Computed values

gas-phase silyl group transfer between WOF4 and Si2H6 producing WO(SiH3)F3 and SiH3F by CCSD(T)//ωB97X-D3(BJ) (remark: not checked against measurements; DFT didn't confirm the whole path; part of the path wasn't followed, so the barrier may be higher; its basis overbinds saddles with such heavy atoms, so the barrier is probably too low) -> enthalpy change from the separated reactants to the singlet activated complex at 298 K 141.3 kJ mol⁻¹